Relaxed structures from a DFT study of an O vacancy near the interface of amorphous La2O3 on amorphous HfO2

They can include metastable forms and reference structures, such as a clean host or a free molecule. Learned potentials proposed many of the starting structures, and made any amorphous part.

A periodic cell (Hf80La72O267, charge +2), relaxed in HSE06:
419
Lattice="11 11 0 -11 11 0 0 0 24.8596" pbc="T T T"
La -9.013 9.171 0.1
La 1.981 9.229 0.056
La 1.246 15.685 0.248
O 4.455 6.152 0.28
Hf -1.385 7.119 0.31
O 4.426 17.14 0.305
Hf -1.28 18.128 0.316
La 1.11 4.739 0.446
O -2.712 13.163 0.352
O 8.28 13.16 0.368
O 0.51 7.527 0.783
La 7.569 10.566 0.844
La -3.379 10.5 0.937
O -10.264 10.812 0.905
O 0.754 10.899 0.874
O 0.631 18.324 0.859
La -6.515 12.898 1.132
La 4.4 12.943 1.081
La -3.379 15.348 1.377
O -2.072 19.596 1.353
O 0.296 2.916 1.549
La -3.389 4.34 1.452
O -2.176 8.467 1.497
O 5.955 8.595 1.508
O 0.282 14.095 1.473
O -1.415 5.551 1.609
O -5.097 8.563 1.588
O -1.59 16.77 1.796
O 2.887 8.538 2.013
O -8.1 8.593 2.063
O 6.016 11.617 2.244
O -4.9 11.549 2.349
O 3.755 14.749 2.382
O -6.718 14.659 2.537
La 4.018 5.927 2.703
O 1.538 5.605 2.847
O -4.592 16.772 2.898
La 4.052 16.935 2.856
La -10.132 11.752 3.003
La 0.778 11.751 2.981
O -4.604 5.693 3.055
La 4.598 9.746 3.126
La 0.778 7.841 3.159
O 3.259 11.746 3.209
O -7.663 11.817 3.217
La -3.156 18.667 3.224
La -6.41 9.736 3.263
La 0.855 18.953 3.321
O -1.513 11.171 3.42
O -2.817 3.457 3.524
La -3.29 7.66 3.475
O -2.863 14.483 3.477
La -0.388 4.131 3.618
O 9.636 11.232 3.576
La -0.343 15.279 3.658
O 1.598 16.86 3.798
La 7.61 12.203 3.991
La -3.371 12.275 4.063
O -1.183 7.737 4.446
O 6.815 9.479 4.357
O 1.077 9.885 4.37
O -1.213 18.853 4.432
O 1.116 2.582 4.536
O -9.85 9.964 4.511
O 1.007 13.564 4.5
La 3.514 13.712 4.539
O -4.426 9.286 4.569
La -7.454 13.736 4.599
La -4.467 15.612 4.94
O 4.157 5.082 4.974
O -7.175 8.157 5.033
O 4.056 8.352 4.997
O 4.291 15.915 5.029
O 5.838 13.251 5.248
La -4.396 4.499 5.259
O -5.129 13.394 5.501
La -1.062 9.989 5.648
O -3.642 17.607 5.596
La 9.886 10.041 5.67
O -3.626 6.606 5.843
O -0.928 15.357 5.834
O -0.824 4.308 5.853
La 2.727 10.356 6.047
O -2.456 11.809 6.208
O 8.459 11.867 6.191
La 6.159 8.509 6.3
La -8.344 10.398 6.272
La 2.549 17.337 6.321
La 2.934 6.468 6.538
O 0.853 7.41 6.541
La -1.291 6.467 6.609
La -5.356 8.129 6.562
La -1.457 17.511 6.597
O 0.592 18.601 6.619
O 2.857 12.911 6.705
O -8.119 12.837 6.76
La 0.598 2.643 6.905
La 0.538 13.57 6.862
O 5.129 10.52 7.038
O 0.708 10.705 7.085
O -5.909 10.362 7.166
O -10.441 10.754 7.212
O 8.41 8.74 7.433
La -4.367 12.088 7.447
La 6.628 12.306 7.399
O -1.692 8.729 7.641
O 1.847 4.499 7.701
O 1.653 15.466 7.66
O 3.088 8.676 7.76
O -7.957 8.63 7.889
O 6.478 14.569 7.932
O 4.236 16.801 7.884
O 4.574 5.592 8.11
La 3.862 14.461 8.274
La -7.07 14.329 8.373
La 0.754 8.777 8.485
La 0.715 19.766 8.6
O -1.333 5.889 8.916
O -4.442 13.956 8.861
O -1.46 16.981 8.891
O -5.044 8.036 9.102
La 4.396 10.018 9.166
O 0.513 2.356 9.332
O 0.498 13.2 9.259
La -6.629 9.874 9.414
O -3.547 11.046 9.482
O 7.355 11.254 9.533
La -3.28 4.803 9.567
La -2.882 8.866 9.625
O -6.675 12.215 9.647
O 4.418 12.377 9.566
O 5.702 8.183 9.691
La 7.955 8.971 9.713
La -3.277 15.792 9.728
La 0.634 4.898 9.9
La 0.52 15.842 9.9
La 3.936 17.567 9.977
La 4.023 6.509 10.06
O 1.774 7.081 10.07
O -8.919 10.23 10.061
O 1.671 18.021 10.061
O 2.296 10.108 10.207
La -1.349 12.024 10.173
La 9.687 11.993 10.165
O -0.86 20.613 10.245
O -0.693 9.681 10.327
O 2.933 3.993 10.418
O 2.802 14.948 10.382
O -1.954 3.298 10.552
O -1.651 14.495 10.601
La 2.133 12.334 10.687
La -8.9 12.345 10.767
O 5.848 15.069 11.095
La -4.933 12.842 11.164
La 6.097 12.763 11.3
O -5.199 15.145 11.326
O -7.105 8.513 11.563
O -3.185 5.893 11.761
La 1.013 8.92 11.806
O -3.126 16.9 11.85
La 1.327 19.798 11.808
O -2.704 12.239 12.075
O 8.32 12.15 12.131
O 0.037 1.297 12.198
O 0.076 12.264 12.186
O -0.316 7.046 12.323
O -3.294 9.53 12.294
O 4.365 16.847 12.34
O 0.944 4.622 12.382
O 4.422 6.023 12.4
O 7.631 9.503 12.352
O 3.8 12.612 12.384
O -7.157 12.661 12.387
O 0.885 15.665 12.432
O -0.229 18.141 12.422
La 3.194 3.899 12.779
Hf -4.691 5.098 12.795
La 3.072 14.888 12.765
La -1.441 3.204 12.862
La -1.361 14.237 12.905
Hf -4.604 16.153 12.963
La -2.413 7.631 13.138
O -8.961 10.725 13.195
La -2.34 18.663 13.153
Hf -6.785 7.657 13.334
O 2.015 10.662 13.251
O 7.155 14.272 13.332
O 2.176 7.484 13.412
O -3.767 14.32 13.439
Hf -2.971 11.001 13.562
Hf 8.021 10.953 13.624
O 5.985 11.723 13.6
O -4.973 11.753 13.592
O 2.211 18.467 13.603
Hf 0.705 6.123 13.731
O -4.798 7.141 13.671
Hf 4.156 7.437 13.814
O 6.209 7.184 13.858
Hf 0.711 17.159 13.851
Hf -7.118 11.363 13.997
Hf 3.845 11.35 14.014
Hf 0.403 0.567 14.109
O -1.107 9.853 14.078
O 9.865 9.869 14.097
Hf 0.389 11.554 14.128
O 4.303 9.346 14.397
O -6.611 9.411 14.404
O -1.421 1.5 14.543
O -1.446 12.474 14.526
O 5.194 15.342 14.476
O -5.815 15.379 14.522
O 1.33 2.273 14.571
O 1.31 13.271 14.588
O -0.422 4.56 14.686
O -0.421 15.543 14.741
O 2.42 5.037 14.874
O -3.107 5.829 14.872
O 2.362 16.003 14.882
O -3.094 16.781 14.867
O -0.677 7.225 15.008
Hf -4.705 13.415 14.972
Hf 6.26 13.433 14.958
O -6.798 12.972 15.088
O 4.173 12.964 15.085
O -0.712 18.231 15.078
O -3.348 8.913 15.44
O -6.565 7.027 15.475
O 7.688 8.957 15.481
O 4.416 6.994 15.682
O -3.517 11.745 15.665
O 7.481 11.745 15.653
Hf -4.473 7.083 15.753
Hf 1.112 3.7 15.92
Hf 6.678 7.088 15.903
O -8.286 10.851 15.905
O 2.718 10.86 15.925
Hf -1.276 8.922 16.049
Hf 1.118 14.673 15.966
Hf -1.252 19.973 16.046
O -2.958 3.265 16.053
Hf -1.578 5.48 16.146
O -2.933 14.286 16.109
Hf 4.103 15.87 16.114
Hf 4.139 4.759 16.222
O -0.024 11.002 16.18
Hf -1.608 16.375 16.193
O -0.013 21.942 16.159
Hf -7.063 9.077 16.399
Hf 3.958 9.158 16.509
O -5.882 10.978 16.468
O 5.124 10.996 16.473
Hf -1.738 12.418 16.681
Hf 9.271 12.45 16.657
O 2.857 3.348 16.873
O 0.424 5.625 16.881
O -5.57 14.009 16.894
O 5.443 14.002 16.87
O 2.898 14.407 16.868
O 0.385 16.632 16.902
Hf -4.173 10.215 17.027
O -0.288 2.865 17.139
O -2.249 7.201 17.07
Hf 6.855 10.268 17.059
O -2.419 18.111 17.062
O -5.084 5.55 17.191
O -5.259 8.417 17.205
O 2.266 8.368 17.248
O 5.78 8.467 17.243
Hf -7.245 12.458 17.186
Hf 3.766 12.521 17.186
O -0.331 13.888 17.156
O 2.224 19.349 17.187
O -5.065 16.526 17.276
O -2.181 10.406 17.417
O 8.848 10.443 17.428
Hf -9.557 10.307 17.561
Hf 1.427 10.344 17.563
O 3.332 17.012 17.637
O 3.34 5.938 17.686
O -0.149 8.942 17.725
O -0.163 19.902 17.744
Hf 7.111 14.648 17.849
Hf -3.895 14.623 17.905
O -2.247 4.876 18.016
O 1.838 12.368 18.036
O -9.152 12.316 18.069
O -2.245 15.838 18.099
O -3.122 12.772 18.218
O 7.897 12.797 18.195
Hf 1.439 6.536 18.326
O -7.508 10.287 18.253
O 3.487 10.341 18.273
Hf 1.422 17.574 18.309
O 1.42 4.485 19.033
Hf -6.173 6.233 18.962
Hf 4.813 6.204 19.029
O -4.759 10.27 18.975
O 6.248 10.316 18.995
O 1.416 15.488 19.012
O -0.882 1.03 19.128
O -0.895 12.024 19.087
O -6.385 12.646 19.148
O 4.619 12.682 19.146
Hf 0.585 2.6 19.172
Hf -2.109 6.496 19.192
O -2.52 8.477 19.246
O 8.459 8.483 19.208
Hf 0.566 13.612 19.168
Hf -2.135 17.493 19.22
Hf -1.152 9.981 19.327
Hf 9.85 9.986 19.329
O -4.157 6.499 19.601
O -0.137 6.929 19.643
O -10.076 10.268 19.57
O 0.92 10.297 19.571
O -4.167 17.48 19.692
O -0.161 17.922 19.654
O 4.453 15.545 19.838
O 4.436 4.501 19.878
Hf -6.53 10.754 19.949
O -3.978 14.373 19.896
O 7.04 14.409 19.852
Hf 4.476 10.789 19.962
O 2.74 6.601 20.097
O -6.221 7.905 20.098
O 4.777 7.933 20.079
O 2.705 17.617 20.09
Hf -4.32 8.593 20.151
Hf 6.679 8.611 20.159
O -1.047 3.276 20.315
Hf 8.452 12.844 20.35
O -1.06 14.255 20.319
Hf -2.565 12.817 20.359
O -2.514 10.733 20.786
O 8.488 10.731 20.782
O 1.725 13.587 20.835
Hf -5.759 13.793 20.822
Hf 5.276 13.838 20.787
Hf 2.433 15.653 20.825
O 1.714 2.586 20.859
Hf 2.426 4.637 20.86
O 3.153 9.636 21.148
O -0.658 9.098 21.25
O -7.845 9.616 21.151
O -0.65 20.09 21.233
O -1.936 5.844 21.284
O -1.932 16.828 21.291
O -5.257 9.931 21.408
O 5.738 9.942 21.402
O 0.642 5.192 21.512
Hf -9.767 9.923 21.481
Hf 1.223 9.924 21.474
O 0.645 16.182 21.516
O 6.716 12.669 21.631
O -6.877 12.022 21.663
O 4.131 12.044 21.658
O -4.297 12.632 21.658
Hf 3.609 7.63 21.848
O -3.451 7.922 21.804
O 7.589 7.931 21.796
Hf -0.186 7.002 21.942
Hf -7.389 7.622 21.853
Hf -0.173 18 21.923
O 3.739 14.486 22.021
O -7.289 14.452 22.078
Hf -0.87 4.012 22.288
Hf -0.897 15.012 22.266
O -4.907 15.207 22.301
O 6.135 15.221 22.308
O -1.911 2.183 22.406
O 1.539 8.107 22.429
O -1.909 13.163 22.412
O 1.543 19.097 22.425
Hf -3.633 5.93 22.511
Hf -2.451 9.555 22.543
Hf 8.597 9.551 22.525
Hf -3.662 16.912 22.47
O 3.007 5.82 22.581
O 2.99 16.817 22.595
O -5.618 6.654 22.707
O 5.385 6.681 22.667
O -9.894 11.4 22.718
O 1.107 11.41 22.7
Hf 2.488 12.992 22.808
Hf -8.536 13 22.881
Hf -5.992 10.697 23.13
Hf 5.007 10.703 23.118
O -1.344 8.044 23.341
O 0.642 3.089 23.392
O -2.593 4.38 23.43
O 0.652 14.104 23.351
O -2.62 15.364 23.405
O -1.245 19.089 23.359
Hf -3.743 13.533 23.484
Hf 7.278 13.557 23.481
Hf 4.484 4.727 23.637
O 4.119 8.812 23.637
Hf 4.525 15.756 23.611
O -0.386 5.742 23.661
O -6.884 8.805 23.651
O -0.405 16.721 23.667
O -4.293 9.412 23.845
O 6.705 9.439 23.802
O 9.071 10.749 23.943
O -1.896 10.69 23.992
O -7.611 11.572 24.144
O 3.384 11.562 24.131
O -4.921 11.944 24.234
O 6.063 11.981 24.193
O 3.089 14.364 24.364
O -3.56 17.615 24.406
O 3.068 3.409 24.473
O -3.583 6.604 24.464
La -0.507 1.405 24.606
Hf 5.713 7.733 24.6
La -0.531 12.438 24.572
Hf -5.319 7.729 24.666
O -5.128 14.594 24.747
O 5.867 14.617 24.777

A periodic cell (Hf80La72O267, charge +1, net moment 1 μB), relaxed in HSE06:
419
Lattice="11 11 0 -11 11 0 0 0 24.8596" pbc="T T T"
La -9.016 9.177 0.114
La 1.982 9.178 0.104
La 1.189 4.678 0.293
O 4.434 6.16 0.298
Hf -1.327 7.129 0.349
La 1.203 15.677 0.292
O 4.438 17.159 0.302
O -2.711 13.176 0.365
O 8.291 13.182 0.368
Hf -1.316 18.126 0.351
O 0.587 7.394 0.862
La -3.411 10.538 0.902
La 7.595 10.541 0.898
O 0.734 10.847 0.882
O -10.259 10.85 0.884
O 0.592 18.391 0.873
La -6.605 12.94 1.1
La 4.401 12.943 1.099
La -3.38 15.354 1.448
O -2.14 19.527 1.444
O 0.321 3.019 1.498
La -3.387 4.371 1.464
O -2.14 8.52 1.462
O 0.32 14.023 1.494
O -5.087 8.595 1.571
O 5.918 8.588 1.566
O -1.466 5.626 1.708
O -1.483 16.639 1.722
O -8.1 8.565 2.068
O 2.896 8.564 2.057
O -4.962 11.604 2.277
O 6.035 11.601 2.269
O -7.225 14.771 2.382
O 3.778 14.772 2.38
La 4.034 5.969 2.818
La 4.041 16.968 2.832
La 0.791 0.794 2.98
O -4.609 5.727 3.046
La 0.787 11.794 2.974
O -4.609 16.714 3.032
O -7.719 11.825 3.147
La -6.426 9.779 3.226
La 4.582 9.772 3.208
O 3.275 11.813 3.166
La 0.79 7.962 3.301
La 0.814 18.964 3.331
La -3.291 7.714 3.43
O 9.532 11.193 3.441
La -3.275 18.702 3.398
O -2.819 3.505 3.538
O -1.469 11.195 3.455
O -2.835 14.487 3.528
La -0.36 4.27 3.684
O 1.599 5.888 3.747
La -0.353 15.273 3.676
O 1.598 16.873 3.74
La -3.4 12.255 4.007
La 7.609 12.278 3.983
O 1.022 2.594 4.532
O -1.252 7.865 4.478
O -4.412 9.38 4.513
O 6.597 9.355 4.499
O -9.895 10.012 4.475
O 1.1 9.998 4.457
O 1.021 13.588 4.526
La -7.497 13.751 4.541
La 3.504 13.758 4.538
O -1.252 18.861 4.463
O 4.288 4.957 5.003
O 3.882 8.235 5.008
O -7.146 8.254 5.036
O 4.287 15.958 5.019
La -4.403 4.55 5.247
La -4.396 15.549 5.182
O -5.183 13.303 5.284
O 5.818 13.295 5.251
La -1.103 10.075 5.683
La 9.887 10.077 5.675
O -3.67 6.673 5.816
O -0.921 15.38 5.847
O -3.672 17.657 5.799
O -0.912 4.385 5.86
La -8.343 10.443 6.229
La 2.666 10.456 6.165
O -2.543 11.87 6.185
O 8.457 11.889 6.162
La 2.611 6.378 6.287
La 2.61 17.396 6.326
La -5.317 8.256 6.538
La 5.705 8.254 6.488
O 0.682 18.626 6.54
La -1.384 6.563 6.628
O 0.697 7.607 6.555
La -1.391 17.559 6.618
O -8.141 12.939 6.735
O 2.866 12.942 6.73
La 0.549 2.645 6.903
La 0.546 13.638 6.89
O -5.93 10.476 7.136
O 5.092 10.493 7.082
O -10.421 10.859 7.17
O 0.627 10.852 7.155
La -4.426 12.235 7.404
La 6.591 12.278 7.376
O 1.698 4.552 7.645
O -1.842 8.826 7.672
O 1.695 15.534 7.651
O -1.885 19.814 7.655
O 3.056 8.75 7.812
O 4.316 5.842 7.89
O -7.961 8.734 7.861
O 4.301 16.859 7.894
O 6.467 14.55 7.963
O -4.565 14.468 8.122
La -7.081 14.493 8.285
La 3.906 14.518 8.279
La 0.69 8.863 8.525
La 0.635 19.857 8.535
O -1.379 5.947 8.917
O -1.398 16.931 8.899
O -5.081 8.174 9.094
O 5.869 8.185 9.129
O 0.519 2.406 9.336
La 4.38 10.043 9.256
O 0.49 13.346 9.302
La -6.661 9.991 9.37
O -3.579 11.272 9.518
O 7.408 11.28 9.5
La -3.288 4.811 9.572
O -6.593 12.375 9.615
O 4.442 12.396 9.554
La -3.284 15.807 9.607
La -2.949 9 9.664
La 8.037 9.006 9.671
La 0.583 4.95 9.885
La 3.943 6.667 9.9
La 0.561 15.916 9.893
O -8.929 10.339 10.035
La 3.946 17.665 9.96
O 1.676 18.097 10.014
O 1.705 7.164 10.056
O 2.179 10.254 10.11
La -1.313 12.042 10.197
La 9.706 12.023 10.183
O 2.932 4.198 10.336
O -0.734 9.67 10.385
O 2.854 15.033 10.365
O -0.781 20.648 10.367
O -1.914 3.348 10.549
O -1.849 14.392 10.579
La -8.884 12.43 10.74
La 2.13 12.422 10.688
O 5.864 15.09 11.115
O -5.134 15.094 11.206
La -4.9 12.8 11.303
La 6.106 12.789 11.295
O -7.094 8.594 11.551
O -3.165 5.918 11.762
La 1.138 8.909 11.799
O -3.144 16.95 11.767
La 1.308 19.847 11.757
O -2.665 12.201 12.135
O 8.327 12.181 12.121
O 0.054 1.351 12.197
O 0.086 12.342 12.203
O 4.474 6.036 12.28
O -3.343 9.539 12.317
O 7.638 9.532 12.318
O 4.398 16.912 12.313
O 0.93 4.645 12.376
O -0.269 7.088 12.352
O -7.17 12.725 12.395
O 3.811 12.674 12.37
O 0.901 15.678 12.407
O -0.223 18.143 12.382
La 3.196 4.018 12.685
La 3.113 14.951 12.741
Hf -4.671 5.139 12.806
La -1.429 3.238 12.864
La -1.386 14.246 12.894
Hf -4.608 16.167 12.857
La -2.375 7.657 13.119
La -2.331 18.685 13.11
O -8.974 10.742 13.196
Hf -6.776 7.717 13.313
O 2.007 10.696 13.25
O 7.171 14.31 13.342
O -3.788 14.327 13.388
O 2.227 7.446 13.466
Hf 4.234 7.608 13.561
Hf -2.967 10.979 13.615
Hf 8.015 10.973 13.61
O -4.989 11.78 13.587
O 6.002 11.765 13.582
O 2.223 18.486 13.559
O -4.787 7.182 13.67
Hf 0.719 6.14 13.766
O 6.247 7.195 13.758
Hf 0.724 17.181 13.816
Hf -7.155 11.4 13.998
Hf 3.845 11.374 13.98
Hf 0.382 0.573 14.1
O -1.13 9.88 14.101
O 9.851 9.883 14.1
Hf 0.39 11.589 14.135
O 4.369 9.434 14.436
O -6.611 9.457 14.406
O -1.44 1.512 14.528
O -1.434 12.513 14.549
O -5.816 15.394 14.458
O 5.189 15.371 14.467
O 1.317 2.248 14.616
O 1.327 13.283 14.608
O -0.422 4.567 14.698
O -0.414 15.572 14.723
O -3.087 16.816 14.841
O 2.395 5.011 14.854
O -3.103 5.855 14.862
O 2.369 16.033 14.87
O -0.675 7.245 15.019
Hf -4.713 13.454 14.963
Hf 6.268 13.455 14.954
O -0.696 18.252 15.047
O -6.796 12.985 15.104
O 4.194 12.966 15.083
O -3.345 8.947 15.44
O -6.562 7.065 15.465
O 4.435 7.058 15.519
O 7.663 8.973 15.454
Hf -4.47 7.116 15.744
O -3.524 11.763 15.663
O 7.471 11.756 15.656
Hf 6.626 7.111 15.818
Hf 1.116 3.694 15.93
O -8.286 10.873 15.909
O 2.722 10.882 15.931
Hf 1.12 14.706 15.957
O -2.955 3.284 16.053
Hf 4.12 4.828 16.142
Hf -1.582 5.493 16.146
Hf -1.272 8.942 16.062
O -2.948 14.299 16.085
Hf 4.104 15.901 16.108
Hf -1.274 19.966 16.052
O -0.02 11.011 16.184
O 10.973 10.975 16.163
Hf -1.596 16.446 16.163
Hf -7.06 9.106 16.402
Hf 3.952 9.148 16.467
O -5.884 11.004 16.498
O 5.124 11.015 16.523
Hf 9.264 12.453 16.641
Hf -1.734 12.446 16.685
O 2.877 3.399 16.868
O 0.419 5.645 16.878
O 5.449 14.025 16.869
O -5.566 14.051 16.873
O 2.904 14.432 16.853
O 0.395 16.662 16.897
Hf -4.172 10.241 17.034
O -2.374 18.178 17.042
O -2.253 7.222 17.073
Hf 6.843 10.259 17.052
O -0.304 2.875 17.151
O -5.082 5.578 17.187
O -5.254 8.444 17.203
O 2.241 8.383 17.212
O 5.763 8.455 17.229
Hf -7.242 12.502 17.182
Hf 3.77 12.534 17.176
O -0.319 13.905 17.154
O -5.07 16.57 17.21
O 2.223 19.375 17.182
O -2.179 10.431 17.424
O 8.837 10.455 17.436
O 3.349 6.008 17.631
Hf -9.562 10.332 17.554
Hf 1.439 10.358 17.567
O 3.339 17.04 17.636
O -0.149 8.96 17.742
O -0.165 19.927 17.738
Hf -3.895 14.662 17.876
Hf 7.116 14.658 17.852
O -2.251 4.899 18.018
O 1.849 12.385 18.045
O -9.156 12.349 18.061
O -2.246 15.881 18.055
O -3.124 12.809 18.212
O 7.92 12.821 18.202
Hf 1.44 6.572 18.305
O -7.517 10.306 18.265
O 3.479 10.323 18.287
Hf 1.427 17.599 18.309
O 1.425 4.506 19.015
Hf -6.167 6.248 18.963
Hf 4.825 6.245 18.979
O -4.751 10.288 18.985
O 6.25 10.312 18.998
O 1.423 15.508 19.009
O -0.896 12.052 19.081
O -6.374 12.673 19.141
O 4.621 12.69 19.149
O -0.872 1.034 19.174
Hf 0.573 2.621 19.164
Hf -2.106 6.522 19.188
O 8.47 8.495 19.225
Hf 0.574 13.632 19.164
Hf -2.125 17.511 19.209
O -2.519 8.502 19.252
Hf -1.149 10.011 19.329
Hf 9.853 9.995 19.339
O -4.151 6.517 19.612
O -0.135 6.942 19.642
O -10.069 10.263 19.568
O 0.92 10.324 19.583
O -4.161 17.511 19.639
O -0.154 17.946 19.655
O 4.458 4.543 19.837
O 4.455 15.559 19.839
Hf -6.526 10.777 19.943
O -3.964 14.42 19.876
O 7.035 14.416 19.856
Hf 4.477 10.796 19.958
O 2.737 6.626 20.078
O -6.216 7.924 20.097
O 4.786 7.934 20.097
O 2.71 17.638 20.09
Hf -4.316 8.61 20.161
Hf 6.684 8.624 20.163
O -1.06 3.3 20.307
O -1.054 14.281 20.318
Hf 8.448 12.848 20.356
Hf -2.56 12.851 20.354
O 1.721 2.609 20.841
Hf 2.437 4.667 20.829
O 8.476 10.732 20.795
O -2.497 10.76 20.798
O 1.722 13.611 20.841
Hf -5.736 13.833 20.795
Hf 5.273 13.847 20.791
Hf 2.435 15.672 20.826
O -7.837 9.64 21.162
O 3.157 9.644 21.158
O -1.93 5.86 21.29
O -0.651 9.105 21.25
O -1.934 16.849 21.293
O -0.654 20.107 21.258
O -5.255 9.95 21.406
O 5.737 9.952 21.415
O 0.652 5.205 21.512
Hf -9.766 9.933 21.481
Hf 1.231 9.938 21.483
O 0.647 16.2 21.512
O -4.286 12.676 21.642
O 6.716 12.684 21.642
O -6.871 12.048 21.653
O 4.13 12.054 21.664
O -3.43 7.939 21.813
O 7.574 7.937 21.807
Hf -0.177 7.015 21.94
Hf -7.385 7.639 21.854
Hf 3.618 7.644 21.854
Hf -0.175 18.013 21.942
O -7.265 14.492 22.029
O 3.737 14.499 22.026
Hf -0.886 4.032 22.265
Hf -0.888 15.029 22.275
O -4.88 15.23 22.316
O 6.126 15.237 22.313
O -1.903 2.189 22.409
O 1.546 8.113 22.429
O -1.909 13.19 22.416
O 1.544 19.114 22.435
Hf -3.634 5.94 22.513
Hf -2.417 9.56 22.541
Hf 8.581 9.557 22.545
Hf -3.641 16.937 22.511
O 3.005 5.835 22.583
O 3 16.835 22.589
O -5.611 6.679 22.702
O 5.388 6.681 22.699
O -9.9 11.433 22.689
O 1.103 11.432 22.697
Hf -8.512 13.005 22.817
Hf 2.492 13.009 22.817
Hf -5.994 10.708 23.124
Hf 5.006 10.711 23.132
O 0.644 3.117 23.368
O -2.596 4.388 23.419
O -1.284 8.079 23.376
O 0.646 14.116 23.37
O -2.601 15.387 23.426
O -1.284 19.071 23.376
Hf -3.736 13.562 23.495
Hf 7.27 13.566 23.497
Hf 4.512 4.761 23.623
Hf 4.517 15.765 23.62
O -0.387 5.742 23.663
O -6.884 8.817 23.655
O 4.116 8.818 23.653
O -0.383 16.737 23.669
O -4.298 9.434 23.835
O 6.703 9.435 23.836
O -1.919 10.728 23.978
O 9.083 10.733 23.976
O -7.618 11.582 24.128
O 3.383 11.584 24.135
O -4.933 11.977 24.206
O 6.071 11.982 24.208
O 3.076 3.388 24.377
O 3.082 14.387 24.375
O -3.569 6.62 24.459
O -3.574 17.618 24.454
La -0.515 1.427 24.578
Hf 5.694 7.74 24.649
La -0.518 12.425 24.575
Hf -5.307 7.743 24.655
O -5.135 14.623 24.78
O 5.869 14.627 24.778
